{"formula": "Hf₅Ir₃", "sg": "P6₃/mcm", "case": "Sc on the Hf site (Sc_Hf) (8-fold site), 1 in 20", "xc": "PBEsol", "substitution energy [eV]": 0.0}
{"formula": "ZrPd₃Ge₂", "sg": "Pmc2₁", "case": "Bi on the Ge site (Bi_Ge) (next to 8 Pd and 1 Zr), 1 in 8", "xc": "SevenNet-l3i5 (machine-learned potential)", "substitution energy [eV]": 1.0}
{"formula": "Hf₃Cu₂Zn₃", "sg": "P6̄2m", "case": "Ag on the Cu site (Ag_Cu), 1 in 6", "xc": "MACE-MPA-0 (machine-learned potential)", "remark": "doubtful: it relaxed to a cell whose proportions differ from the given one's by over 8%", "substitution energy [eV]": 0.8}
{"formula": "W2S3Te", "case": "Bi substituting for W (next to 5 S and 1 Te) in a sheet, 1 in 12", "xc": "HSE06", "substitution energy [eV]": 5.0}
{"formula": "tetradymite-type Bi₂Se₂Te", "case": "Cl on the Te site (Cl_Te), 1 in 7", "xc": "r2SCAN+D3(BJ)+SOC", "remark": "doubtful: it includes the strain energy of another functional's geometry", "substitution energy [eV]": -1.3}
{"formula": "chalcopyrite zinc germanium arsenide", "sg": "I4̄2d", "case": "Cr on the Ge site (Cr_Ge), 1 in 8", "xc": "HSE06", "remark": "doubtful: it includes the strain energy of another functional's geometry", "substitution energy [eV]": 1.2}
{"formula": "Zr₂PtAu₃", "sg": "P4mm", "case": "Hf on the Zr site (Hf_Zr) (next to 6 Au and 4 Pt), 1 in 8", "xc": "optB88-vdW", "remark": "doubtful: it includes the strain energy of another functional's geometry", "substitution energy [eV]": 0.0}
{"formula": "LiCoSO₄F", "sg": "P1̄", "case": "Bi on the Co site (Bi_Co) (site 1 of 2), 1 in 4", "xc": "r2SCAN", "substitution energy [eV]": 1.9}
{"formula": "BeGaAlSe₄", "sg": "I4̄", "case": "Pb on the Al site (Pb_Al), 1 in 8", "xc": "MACE-MPA-0+D3(BJ) (machine-learned potential)", "substitution energy [eV]": 2.1}
{"formula": "Sc₂VAlO₆", "sg": "R3", "case": "Ge on the Al site (Ge_Al), 1 in 4", "xc": "optPBE-vdW", "remark": "doubtful: it includes the strain energy of another functional's geometry", "substitution energy [eV]": 4.7}
{"formula": "NiCu₃", "sg": "P4/mmm", "case": "Li on the Cu site (Li_Cu) (next to 8 Cu and 4 Ni), 1 in 24", "xc": "SevenNet-l3i5 (machine-learned potential)", "substitution energy [eV]": -0.2}
{"formula": "Sn2S3Se", "case": "Bi substituting for Se in a sheet, 1 in 6", "xc": "PBEsol", "substitution energy [eV]": 2.0}
{"formula": "ordered Hf₀.₇₅Ti₀.₂₅Se₁.₅Te₀.₅", "sg": "P2/m", "case": "Sb on the Se site (Sb_Se) (next to 3 Hf), 1 in 24", "xc": "r2SCAN", "remark": "doubtful: it includes the strain energy of another functional's geometry", "substitution energy [eV]": 2.7}
{"formula": "SrNiSn₃", "sg": "I4mm", "case": "Zr on the Sr site (Zr_Sr), 1 in 5", "xc": "vdW-DF3-opt2", "remark": "doubtful: it includes the strain energy of another functional's geometry", "substitution energy [eV]": 2.3}
{"formula": "In2PbBr6", "sg": "R3", "case": "Hg substituting for In (site 1 of 2), 1 in 8", "xc": "SCAN+rVV10", "remark": "doubtful: it includes the strain energy of another functional's geometry", "substitution energy [eV]": 2.7}
{"formula": "In₂MnTeO₈", "sg": "Cmmm", "case": "Mg on the In site (Mg_In), 1 in 4", "xc": "PBEsol", "substitution energy [eV]": -1.4}
{"formula": "aluminum antimonide", "sg": "F4̄3m", "case": "Hf on the Al site (Hf_Al), 1 in 27", "xc": "PET-OMat-S (machine-learned potential)", "substitution energy [eV]": 1.2}
{"formula": "2H-tungsten ditelluride", "sg": "P6₃/mmc", "case": "I on the Te site (I_Te), 1 in 16", "xc": "rev-vdW-DF2", "substitution energy [eV]": 0.8}
{"formula": "LaPd6Bi", "sg": "P4/mmm", "case": "Si substituting for Bi, 1 in 4", "xc": "r2SCAN", "substitution energy [eV]": -0.2}
{"formula": "Sn₄Si₄C₃Ge₅", "sg": "P1", "case": "Bi on the Ge site (Bi_Ge) (site 1 of 5), 1 in 10", "xc": "OFR2", "remark": "doubtful: it includes the strain energy of another functional's geometry", "substitution energy [eV]": 1.6}
{"formula": "wolframite-type nickel tungstate", "case": "Al on the Ni site (Al_Ni), 1 in 4", "xc": "PBEsol", "remark": "not the ground state", "substitution energy [eV]": -5.1}
{"formula": "WMo2SnS8", "sg": "P-6m2", "case": "N substituting for S (site 1 of 4), 1 in 24", "xc": "r2SCAN+D3(BJ)-ATM", "substitution energy [eV]": 2.0}
{"formula": "ordered GaAs₀.₆Sb₀.₄", "sg": "Cm", "case": "Te on the Sb site (Te_Sb), 1 in 6", "xc": "r2SCAN+SOC", "remark": "doubtful: it includes the strain energy of another functional's geometry", "substitution energy [eV]": 0.5}
{"formula": "ZrNbO₄F", "sg": "P222₁", "case": "N on the O site (N_O) (next to 1 Nb), 1 in 16", "xc": "optPBE-vdW", "remark": "doubtful: it includes the strain energy of another functional's geometry", "substitution energy [eV]": 5.3}
{"formula": "Sc₂Ir₅P₂", "sg": "P4/mmm", "case": "Pt on the Ir site (Pt_Ir) (14-fold site), 1 in 20", "xc": "HSE06", "substitution energy [eV]": -0.7}
{"formula": "ordered Ga₀.₅Al₀.₅As₀.₇₅Sb₀.₂₅", "sg": "Cm", "case": "Te on the Sb site (Te_Sb) (site 2 of 2), 1 in 6", "xc": "PET-OMat-S (machine-learned potential)", "substitution energy [eV]": -0.2}
{"formula": "V₅BGe₃", "sg": "P6₃/mcm", "case": "Ga on the B site (Ga_B), 1 in 4", "xc": "PBEsol", "substitution energy [eV]": 2.0}
{"formula": "Ti₈C₄O₃", "sg": "C2/m", "case": "Ge on the C site (Ge_C) (site 3 of 3), 1 in 8", "xc": "PET-MAD-S 1.6 (machine-learned potential)", "substitution energy [eV]": 4.0}
{"formula": "Zr₂Ti₃NbN₆", "sg": "P3m1", "case": "Hf on the Zr site (Hf_Zr) (site 1 of 2), 1 in 8", "xc": "r2SCAN-L", "remark": "doubtful: it includes the strain energy of another functional's geometry", "substitution energy [eV]": -0.1}
{"formula": "ZrPd₂O₆", "sg": "P3̄1m", "case": "Pt on the Pd site (Pt_Pd), 1 in 6", "xc": "LDA", "remark": "doubtful: it includes the strain energy of another functional's geometry", "substitution energy [eV]": -0.4}
{"formula": "Sr₃CoPtO₆", "sg": "R3̄c", "case": "Al on the Pt site (Al_Pt), 1 in 4", "xc": "PBEsol", "remark": "doubtful: the run may have ended in a false, metastable or unconverged electronic or spin state", "substitution energy [eV]": -6.2}
{"formula": "B4N3P", "sg": "Amm2", "case": "Si substituting for P, 1 in 8", "xc": "LDA", "remark": "doubtful: it includes the strain energy of another functional's geometry", "substitution energy [eV]": 2.6}